Computed values

[hybrid DFT (HSE06)] Fe3Co2Pt (space group P-3m1) (remark: doubtful: it includes the strain energy of another functional's geometry): formation energy per atom = -0.38 eV atom⁻¹
[MS0] monoclinic SrRh2Bi2 (space group P21/m) (remark: doubtful: it includes the strain energy of another functional's geometry): formation energy per atom = -0.46 eV atom⁻¹
[DFT (r2SCAN)] monoclinic Hf2RuAu6 (space group C2/m), (100) slab, 12.0-Å-thick slab: E_surf = 1.33 J m-2
[hybrid DFT (HSE06)] orthorhombic Cs2CdS2 (space group Ibam), S-site Br (Br_{S}), 1-in-12 replacement: a = 7.785 Å, unit-cell edge length b = 14.00 Å, cell length c = 6.689 Å, relative change in volume per atom = 2.680 %
[HISS] orthorhombic RbAlS2 (space group Ama2), neutral Al vacancy (V_{Al}), 48-atom supercell: theoretical maximum gap around the Fermi energy = 3.169 eV, net μ_spin per cell = 1 Bohr magnetons, largest atomic spin magnetic moment = 0.231 Bohr magnetons
[optB88-vdW] tetragonal SiGe (space group P-4m2), Ge-site Sb (Sb_{Ge}) (next to 4 Si), 1-in-32 replacement (remark: doubtful: it includes the strain energy of another functional's geometry): substitutional energy = 1.08 eV
[DFT (r2SCAN)] rhombohedral Pt3Ni (space group R-3m), (11-20) slab, 8.2-Å-thick slab: E_surf = 2.27 J m-2
[r2SCAN+rVV10] tetragonal Ti2RuNiSb2 (space group I-42d), (110) slab, 6.3-Å-thick slab: ionisation energy = 4.25 eV